1T-PtSe2 (P-3m1) by rev-vdW-DF2 => lowest optical phonon at the zone centre (negative if imaginary) 163.0 cm⁻¹
tetragonal YBa₂NbO₆ (#123) by MACE-MPA-0 (machine-learned potential) => lowest optical phonon at the zone centre (negative if imaginary) -285.8 cm⁻¹
NiAs-type aluminum phosphide, +0.5% (0001) biaxial strain by PET-OMat-S (machine-learned potential) => lowest optical phonon at the zone centre (negative if imaginary) 158.1 cm⁻¹
silicon, 2D slab by PET-OMat-S (machine-learned potential) => lowest optical phonon at the zone centre (negative if imaginary) -129.2 cm⁻¹
Ga2NP (P3m1), on the lattice of Al2NP by PET-OMat-S (machine-learned potential) => lowest optical phonon at the zone centre (negative if imaginary) 85.92 cm⁻¹
orthorhombic ordered Mg₀.₇₅Zn₀.₂₅F₂ (#47) by SevenNet-l3i5+D3(BJ) (machine-learned potential) => lowest optical phonon at the zone centre (negative if imaginary) 70.56 cm⁻¹
monoclinic ZrTa₃Si₈ (#8) by SevenNet-l3i5 (machine-learned potential) => lowest optical phonon at the zone centre (negative if imaginary) 52.52 cm⁻¹
tetragonal Zn₃BN₃ (#123) by SevenNet-0 (machine-learned potential) => lowest optical phonon at the zone centre (negative if imaginary) 69.87 cm⁻¹